DFT results

| compound | space group | method | remark | effective mass of electrons [mₑ] |
|---|---|---|---|---|
| ScAlN2 | R3m | r2SCAN | doubtful | 1.77 |
| CaAl2Te4 | I422 | PBEsol+D3(BJ) | - | 0.25 |
| ZrSiN2O | Cc | PBEsol | - | 2.19 |
| Ca3BSbO3 | P63/mmc | r2SCAN | - | 0.71 |
| ZrSn3S7Se | P3m1 | r2SCAN+D3(BJ) | - | 0.57 |
| AlGaV2O8 | Cm | HSE12 | doubtful | 2.14 |
| Zn2SeCl2 | P-3m1 | TASK | - | 0.34 |
| ZnGa2SnN4 | I-4 | PBEsol | - | 0.09 |
| Cd3HgSe2Te2 | P3m1 | r2SCAN | doubtful: the gap is so narrow that the bands may be inverted | 0.05 |
| Cd4ZnS3Se2 | Imm2 | r2SCAN | - | 0.13 |
| PbZn2SeTe2 | Cm | r2SCAN | - | 0.52 |
| Ba4CaTe5 | I4/mmm | r2SCAN | doubtful | 0.40 |
| Ge4SeTe3 | Cmmm | HSE06 | doubtful | 0.05 |
| LaTeF | P-6m2 | TASK | - | 0.36 |
| In2LuAlSe4S2 | P1 | EV93 | - | 0.18 |
| CsNbO3 (cesium niobate) | P4mm | PBEsol | doubtful | 0.48 |
| Ba4Hf3PbO12 | P4/mmm | r2SCAN | - | 0.50 |
| Ag3TaSe2Te2 | Cmm2 | r2SCAN | - | 1.02 |
| Li2Al2Se3Te | C2 | LDA | - | 0.36 |
| SnZrSiGeO7 | P1 | r2SCAN | doubtful | 1.73 |
| Li2HgSnTeSe3 | Cm | HSE06 | - | 0.16 |
| B4CO4 | I-4 | HLE17 | doubtful | 0.62 |
| CaBiS3 | C2/m | HISS+SOC | - | 0.37 |
| PdSiS3 | C2/m | r2SCAN+rVV10 | - | 0.55 |